* triclinic C$_{16}$H$_{16}$N$_4$O$_4$ [P$\bar{1}$, triclinic]: r2SCAN+rVV10 shifted to the HSE06 gap refractive index at 589 nm for light polarized at 48° to a 1.54, refractive index at 589 nm in a direction 44° from the b axis 2.04, refractive index at 589 nm for light polarized at 43° to a 2.09
* orthorhombic K$_2$BO$_2$(OH) [Pnma, orthorhombic]: r2SCAN shifted to the HSE06 gap a-axis refractive index at 589 nm 1.55, refractive index n$_b$ at 589 nm 1.50, refractive index n$_c$ at 589 nm 1.55
* C12H12CoN10O10S2 [P-1]: r2SCAN+rVV10 shifted to the HSE06 gap refractive index at 589 nm for light polarized at 27° to a 1.58, refractive index at 589 nm in a direction 29° from the b axis 1.67, n at 589 nm along the indicatrix axis 55° from the crystallographic c axis 1.75
* orthorhombic C$_2$H$_2$Cl$_2$N$_2$PbS$_2$ [P2$_1$2$_1$2$_1$, orthorhombic]: r2SCAN+rVV10 shifted to the HSE06 gap a-axis refractive index at 589 nm 2.05, refractive index n$_b$ at 589 nm 2.20, refractive index n$_c$ at 589 nm 2.30
* tetragonal Na₄US₅ [I4/m, #87]: r2SCAN shifted to the HSE06 gap refractive index perpendicular to the c axis at 589 nm 2.74, refractive index n$_c$ at 589 nm 3.06
* triclinic bismuth tungsten oxide Bi$_{17}$W$_3$O$_{33}$ [P1, triclinic]: r2SCAN+U shifted to the HSE06 gap refractive index at 589 nm for light polarized at 28° to a 2.34, refractive index at 589 nm in a direction 35° from the b axis 2.65, refractive index at 589 nm in a direction 61° from the b axis 2.68
* monoclinic lithium titanium phosphide Li$_{11}$TiP$_5$ [Cm, monoclinic]: r2SCAN shifted to the HSE06 gap refractive index n$_b$ at 589 nm 3.25, refractive index at 589 nm for light polarized at 47° to a 3.35, n at 589 nm along the indicatrix axis 18° from the crystallographic c axis 3.87
* triclinic sodium uranium molybdenum oxide Na$_6$U$_2$Mo$_4$O$_{21}$ [P$\bar{1}$, triclinic]: r2SCAN shifted to the HSE06 gap refractive index at 589 nm in a direction 39° from the b axis 1.95, refractive index at 589 nm for light polarized at 30° to a 1.97, n at 589 nm along the indicatrix axis 45° from the crystallographic c axis 2.02
* BaBiAlS4 [P21/m]: r2SCAN shifted to the HSE06 gap with spin–orbit coupling refractive index n$_b$ at 589 nm 2.88, refractive index n at 589 nm for polarisation normal to (100) 2.96, refractive index n$_c$ at 589 nm 2.97
* Ba8Sr3CaW4O24 [P-1]: r2SCAN shifted to the HSE06 gap refractive index at 589 nm in a direction 43° from the b axis 2.08, refractive index at 589 nm for light polarized at 48° to a 2.08, n at 589 nm along the indicatrix axis 29° from the crystallographic c axis 2.09
* BaCaSe2 [P4/nmm]: r2SCAN+rVV10 shifted to the HSE06 gap refractive index perpendicular to the c axis at 589 nm 2.35, refractive index n$_c$ at 589 nm 2.36
* triclinic gallium selenide GaSe$_2$ [P$\bar{1}$, triclinic]: r2SCAN+rVV10 shifted to the HSE06 gap refractive index at 589 nm for light polarized at 25° to a 2.60, n at 589 nm along the indicatrix axis 32° from the crystallographic c axis 2.71, refractive index at 589 nm in a direction 47° from the b axis 2.89
* monoclinic NaP$_3$O$_8$ [C2/m, monoclinic]: r2SCAN shifted to the HSE06 gap refractive index at 589 nm for light polarized at 18° to a 1.61, refractive index n$_b$ at 589 nm 1.62, n at 589 nm along the indicatrix axis 15° from the crystallographic c axis 1.65
* monoclinic YAg$_3$P$_2$S$_8$ [C2/c, monoclinic]: r2SCAN shifted to the HSE06 gap 589 nm index of refraction with vibration direction approximately normal to (100) 2.45, n at 589 nm along the indicatrix axis 5° from the crystallographic c axis 2.52, refractive index n$_b$ at 589 nm 2.54
* FeHfSbO6 [P42nm]: r2SCAN+U shifted to the HSE06 gap refractive index perpendicular to the c axis at 589 nm 2.08, refractive index n$_c$ at 589 nm 2.19
* rhombohedral Ba$_2$CePoO$_6$ [R$\bar{3}$, rhombohedral]: r2SCAN shifted to the HSE06 gap refractive index perpendicular to the c axis at 589 nm 2.34, refractive index n$_c$ at 589 nm 2.31
* rhombohedral Ca$_2$AtBr$_3$ [R$\bar{3}$m, rhombohedral]: r2SCAN shifted to the HSE06 gap with spin–orbit coupling refractive index perpendicular to the c axis at 589 nm 1.90, refractive index n$_c$ at 589 nm 1.89
* monoclinic LiSbO$_2$ [P2$_1$/c, monoclinic]: r2SCAN+rVV10 shifted to the HSE06 gap refractive index n$_b$ at 589 nm 1.98, refractive index n$_c$ at 589 nm 2.05, a-axis refractive index at 589 nm 2.08
* triclinic sodium americium fluoride Na$_2$AmF$_6$ [P$\bar{1}$, triclinic]: r2SCAN shifted to the HSE06 gap refractive index at 589 nm for light polarized at 10° to a 1.59, n at 589 nm along the indicatrix axis 14° from the crystallographic c axis 1.61, refractive index at 589 nm in a direction 15° from the b axis 1.63
* RbMnICl6 [Cm]: r2SCAN+U+rVV10 shifted to the HSE06 gap refractive index at 589 nm for light polarized at 13° to a 2.79, refractive index n$_b$ at 589 nm 2.56, n at 589 nm along the indicatrix axis 25° from the crystallographic c axis 2.87
* monoclinic Cs$_5$N$_2$I$_4$ [P2/m, monoclinic]: r2SCAN+rVV10 shifted to the HSE06 gap refractive index n$_b$ at 589 nm 1.74, refractive index at 589 nm for light polarized at 16° to a 1.83, n at 589 nm along the indicatrix axis 15° from the crystallographic c axis 1.85
* trigonal sodium palladium fluoride Na$_2$PdF$_6$ [P321, trigonal]: r2SCAN shifted to the HSE06 gap refractive index perpendicular to the c axis at 589 nm 1.60, refractive index n$_c$ at 589 nm 1.58
* monoclinic K$_4$As$_2$O$_7$ [C2/c, monoclinic]: r2SCAN shifted to the HSE06 gap n at 589 nm along the indicatrix axis 35° from the crystallographic c axis 1.57, refractive index n$_b$ at 589 nm 1.59, refractive index at 589 nm for light polarized at 29° to a 1.59
* rhombohedral Pb$_3$I$_4$Br$_2$ [R$\bar{3}$m, rhombohedral]: r2SCAN shifted to the HSE06 gap with spin–orbit coupling refractive index perpendicular to the c axis at 589 nm 2.85, refractive index n$_c$ at 589 nm 2.65